DFT results

We ran r²SCAN+U on O4RuTi (I41md) and found that its average volume per atom is 10.6 A^3/atom.

When AlGaMnSeTe3 (P2) is calculated with r²SCAN+rVV10, the average volume per atom is 29.5 A^3/atom.